Computed values

crystal & symmetry & case & theory & result \\
\hline
TaWMo4RhIr & Pmm2 & - & MACE-MPA-0 (machine-learned potential) & lowest optical phonon frequency at Γ (imaginary shown as negative) 41.96 cm⁻¹ \\
Co4AsP3Se4 & Cm & - & PET-MAD-S 1.6 (machine-learned potential) & lowest optical phonon frequency at Γ (imaginary shown as negative) 147.9 cm⁻¹ \\
CsTlCu2I4 & I222 & - & PET-MAD-S 1.6+D3(BJ) (machine-learned potential) & lowest optical phonon frequency at Γ (imaginary shown as negative) 19.43 cm⁻¹ \\
Ag3AuS2 & R32 & - & DFT-PBEsol & lowest optical phonon frequency at Γ (imaginary shown as negative) 40.60 cm⁻¹; average ε∞ 9.161; n∞ (orientational average) 3.027 \\
cubic Na3SbSe4 & I-43m & at 3 GPa & DFT-PBEsol & lowest optical phonon frequency at Γ (imaginary shown as negative) 64.94 cm⁻¹; refractive index difference ne − no 0.000 \\
ZrPdGe & P63mc & - & DFT-HSE06 & lowest optical phonon frequency at Γ (imaginary shown as negative) 103.9 cm⁻¹ \\
ordered Sn0.5Ge0.5 & P6_3mc & - & DFT-PBEsol & lowest optical phonon frequency at Γ (imaginary shown as negative) 29.18 cm⁻¹ \\
CaK2I4 & C2/m & - & DFT-r2SCAN & lowest optical phonon frequency at Γ (imaginary shown as negative) 35.52 cm⁻¹ \\
Hf2Co2Pt & P4/mbm & - & DFT-PBEsol & lowest optical phonon frequency at Γ (imaginary shown as negative) 58.76 cm⁻¹ \\
Fe3CoNi2 & C2/m & - & SevenNet-0 (machine-learned potential) & lowest optical phonon frequency at Γ (imaginary shown as negative) 114.1 cm⁻¹ \\
CrRh12Zn3 & P4/mmm & - & DFT-PBEsol & lowest optical phonon frequency at Γ (imaginary shown as negative) 66.04 cm⁻¹ \\
KB2AsO6 & R-3 & - & DFT-PBEsol & lowest optical phonon frequency at Γ (imaginary shown as negative) 118.5 cm⁻¹; average ε∞ 3.040; n∞ (orientational average) 1.744; refractive index difference ne − no -0.245 \\
Ti2Si2CrC5 & P3m1 & - & PET-OMat-S (machine-learned potential) & lowest optical phonon frequency at Γ (imaginary shown as negative) 78.70 cm⁻¹ \\
Mo2PtNiSi2 & F-43m & - & PET-OMat-S (machine-learned potential) & lowest optical phonon frequency at Γ (imaginary shown as negative) -34.43 cm⁻¹ \\
C6H8O2 & C2/c & - & rVV10 & lowest optical phonon frequency at Γ (imaginary shown as negative) 39.39 cm⁻¹ \\
NaGeBiTe3 & P3m1 & - & PET-OMat-S (machine-learned potential) & lowest optical phonon frequency at Γ (imaginary shown as negative) 39.59 cm⁻¹ \\